First-principles data

compound  symmetry  system  functional  remark  result
solid Cr(C10H14O)(CO)3 (C10H14O has SMILES CCOCCc1ccccc1)  -  molecular solid crystallizing in P21/c, primitive cell containing 4 formula units  r2SCAN-D4//rev-vdW-DF2  the same calculation in rev-vdW-DF2 missed its lab check on differences between like compounds; melting and decomposition are ignored; this method overstates metal-organics' vapor pressures, on average over tenfold  log₁₀(P_sat/Pa) at 25 °C -3.0; log₁₀(P_sat/Pa) at 100 °C 1.0; log₁₀(P_sat/Pa) at 150 °C 2.9; log₁₀(P_sat/Pa) at 200 °C 4.4; sublimation temperature T_sub at a vapour pressure of 1 mmHg 401 K
a-HfO₂/a-InGaZnO₄ stack  -  O atom (bonded to 3 Hf at 2.10 to 2.19 Å; 2.4 Å from the defect's centre; 2.0 Å into the amorphous HfO2 from the interface) at an O vacancy (charge +2; 3.3 Å into the amorphous HfO2 from the interface) in a stack  r2SCAN ΔSCF on HSE06 geometries  atoms' shifts narrowly missed their lab check; one small model of the interface  O 1s binding energy shift relative to the average inside the defect-free amorphous HfO₂ 0.65 eV
wurtzite GaN  P6₃mc, hexagonal  Agᵢ, charge +2, spin 1/2, about Cs symmetry, nucleus: Ag with 5 N at 2.07 to 2.45 Å and 5 Ga at 2.35 to 2.57 Å, part of the defect, 2.07 Å from the atom with the most spin  HSE06  transition-metal guests' couplings missed their lab check; the orbital term is left out, and may be large  Fermi contact term a for ¹⁰⁷Ag -26.0 MHz; anisotropic ¹⁰⁷Ag hyperfine constant b (A∥ = a + 2b) -16.2 MHz
CO on S's site in free-standing monolayer 1T-HfS2  -  -  HSE06  the same atoms are lower as another defect; a lower bound, as the guest's own compounds aren't counted; not checked against measurements  zero-charge formation energy under hafnium-rich conditions, with carbon from graphite and oxygen from O₂ gas -0.91 eV; zero-charge formation energy under sulfur-rich conditions, with carbon from graphite and oxygen from O₂ gas 1.75 eV
the reaction Pt(acac)* + O* → Pt* + CH3C(O)2CHC(CH3)O* on Pt(111)  -  acac: acetylacetonate  RPBE//rev-vdW-DF2  the path may rise further; the barrier may be too low, as DFT didn't follow the whole path; only an estimate, as no saddle converged  energy barrier measured from the isolated adsorbed reactants 2.55 eV
cubic ZnTe  F-43m, cubic  (111) cleavage, interlayer spacing 2.65 Å at the cut, Zn termination on one face and Te on the other  PBEsol on rescaled r2SCAN geometries  not checked against measurements; may depend on the slab's thickness  relaxed W_sep (1×1 cell, total for the two surfaces) 1.639 J/m²; rigid decohesion energy (sum over both surfaces, no relaxation) 1.87 J/m²
an isolated pair of neutral Os and Hg atoms  -  lowest electronic state found  scalar-relativistic r2SCAN  -  HOMO level at 0.45 Å separation -3.69 eV; HOMO level at 0.5 Å separation -4.80 eV; HOMO level at 0.6 Å separation -5.15 eV; HOMO level at 0.7 Å separation -5.75 eV; HOMO level at 0.8 Å separation -5.54 eV; HOMO level at 0.9 Å separation -5.21 eV
β-Si₃N₄(0001) with 6.0 NH₂/nm² and 6.0 NH/nm²  -  band of the torsion of NH2 bonded to Hf (2 modes per cell) at the reacting site after the step N-H* + N-Hf(NH2)3* → (N)2Hf(NH2)2* + NH3 (earlier: HfCl4 binds at N-H and loses Cl as HCl, then NH3 replaces the grafted group's Cl with NH2, releasing HCl (three times)), cell covering 1.5 square nanometres  PBEsol  not checked against measurements; the product may have lower forms; less sure, as it couples to atoms that were held; rough, from few k-points  absolute IR intensity A per cell (E ∥ surface, both directions summed) 110 km/mol